Simulation summary

CoPt in Pmma by r2SCAN + spin-orbit coupling => orbital magnetic moment of cobalt with spins along c 0.070 Bohr magnetons, orbital magnetic moment of platinum with spins along c 0.098 Bohr magnetons, μ_orb of Co (spins ∥ a) 0.073 Bohr magnetons, μ_orb of Pt (spins ∥ a) 0.099 Bohr magnetons
Ge4HfLa2Pt3 in P-4m2 by r2SCAN (remark: metallic, and in good metals electrons carry most of the heat) => bulk modulus divided by modulus of rigidity 4.24, speed of longitudinal sound waves 3.89 km/s, transverse acoustic velocity 1.65 km/s, mean sound speed 1.87 km/s, Debye temperature (Θ_D) 204 K, amorphous limit of the lattice thermal conductivity 0.54 W/m-K
Pb2MgWO6 in Pnma by r2SCAN => electron polaron mass 6.0 mₑ
B12H12Sr in P31c, at 600 K by r2SCAN => 90% thermal conductivity accumulation frequency 80 cm⁻¹
Ag5Ba12Pt2 in C2/m by r2SCAN => EFG V_zz (Pt) 3.97 ×10²¹ V/m², platinum electric field gradient (EFG) asymmetry parameter 0.05
VNiRuGe in I-4m2 by r2SCAN + spin-orbit coupling => MAE density 0.19 MJ/m³, E_MAE 0.059 meV per magnetic atom, μ₀H_a 2.1 T, hardness parameter κ 2.20, theoretical limit of the magnetic energy product (BH)_max 10 kJ/m³
BaMgO8Si2Sr2 in P-3m1, neutral vacant Si site (Va(Si)), Si-rich by r2SCAN => energy of formation with atoms fixed at their unrelaxed positions 15.66 eV, Δμ_tot 2 Bohr magnetons
CrFe2Mn in Immm by r2SCAN + spin-orbit coupling => orbital magnetic moment of chromium with spins along c -0.013 Bohr magnetons, orbital magnetic moment of manganese with spins along c 0.006 Bohr magnetons, orbital magnetic moment of iron with spins along c 0.052 Bohr magnetons, μ_orb of Cr (spins ∥ a) -0.014 Bohr magnetons, μ_orb of Mn (spins ∥ a) 0.011 Bohr magnetons, μ_orb of Fe (spins ∥ a) 0.046 Bohr magnetons
Pt6TaV in P4/mmm by r2SCAN + spin-orbit coupling => orbital magnetic moment of tantalum with spins along c -0.045 Bohr magnetons, μ_orb of Ta (spins ∥ a) -0.031 Bohr magnetons
Ba2MgAu in R3m by r2SCAN+rVV10 => plasma frequency 2.36 eV, rms Fermi velocity ⟨v_F²⟩^(1/2) 3.21 ×10⁵ m/s, interconnect figure of merit ρλ 31.1 ×10⁻¹⁶ Ω m², ω_p,min 1.70 eV, highest plasma frequency ω_p in any direction 2.62 eV, electrical resistivity times electron mean free path (ρ·λ) for transport along the best axis 26.1 ×10⁻¹⁶ Ω m²
AlMn2Ni in I-4m2 by r2SCAN + spin-orbit coupling => μ_orb of Ni (spins ∥ a) 0.016 Bohr magnetons
Ba2Ni in C2/m by r2SCAN+rVV10 => Ba-5d N(E_F) per eV per Ba atom 0.72, Ni-3d N(E_F) per eV per Ni atom 0.54
IrPt2Zr in P4/mmm, 193Ir Mössbauer effect by r2SCAN => quadrupole splitting ΔE_Q of Ir -0.86 mm/s, EFG V_zz (Ir) -5.57 ×10²¹ V/m², iridium electric field gradient (EFG) asymmetry parameter 0.00
BFe2Pt6 in Fm-3m by r2SCAN => EFG V_zz (Pt) -8.40 ×10²¹ V/m², platinum electric field gradient (EFG) asymmetry parameter 0.14
Na2CdIrCl8 in P2/m, 193Ir Mössbauer spectrum by r2SCAN+rVV10 => quadrupole splitting ΔE_Q of Ir -4.95 mm/s, EFG V_zz (Ir) -31.6 ×10²¹ V/m², iridium electric field gradient (EFG) asymmetry parameter 0.29
BiGaO6Sr2 in I4/m by HSE06 + spin-orbit coupling => undoped conductivity σ along lattice vector a divided by scattering time τ at 900 K 0.00017 ×10¹⁸ per Ω m s, undoped conductivity σ along lattice vector c divided by scattering time τ at 900 K 0.00022 ×10¹⁸ per Ω m s